Computed values

Formula & Method & Remark & 0 K thermochemical threshold energy [eV] \\
\hline
gas-phase dissociative ionization e⁻ + FeMe → Fe + CH3⁺ + 2 e⁻ & CCSD(T)//ωB97X-D3(BJ) & not checked against measurements; spin-contaminated & 11.50 \\
reaction MoI$_4$(g) + e⁻ → MoI$_3$⁻(g) + I(g) & B2GP-PLYP-D3(BJ)//ωB97X-D3(BJ) & not checked against measurements & -0.15 \\
the gas-phase dissociative electron attachment e⁻ + GeH2Et2 → GeHEt2⁻ + H & ωB97M-V//ωB97X-D3(BJ) & not checked against measurements & 2.23 \\
gas-phase dissociative electron attachment e⁻ + Zr(NCO)(OMe)3 → Zr(OMe)3⁻ + NCO & PBE0-D3(BJ)//ωB97X-D3(BJ) & not checked against measurements & 4.97 \\
dissociative ionization of gas-phase AsCl$_2$Br by electron impact to give AsCl$_2$⁺ + Br + 2e⁻ & B2GP-PLYP-D3(BJ)//ωB97X-D3(BJ) & not checked against measurements & 11.16 \\
gas-phase electron-impact dissociative ionization HfF$_4$(OH$_2$) + e⁻ → F⁺ + HfF$_3$(OH$_2$) + 2e⁻ & ωB97M-V//ωB97X-D3(BJ) & not checked against measurements & 24.42 \\
formation of the IrOBr$_3$⁺/Br⁻ ion pair in electron collisions with free IrOBr$_4$ molecules & B2GP-PLYP-D3(BJ)//ωB97X-D3(BJ) & not checked against measurements; spin-contaminated & 7.20 \\
reaction IrOBr$_2$(g) + e⁻ → IrOBr⁻(g) + Br(g) & B2GP-PLYP-D3(BJ)//ωB97X-D3(BJ) & not checked against measurements; includes a large, rough spin-orbit shift; a ground state's spin is unsure; spin-contaminated & 0.17 \\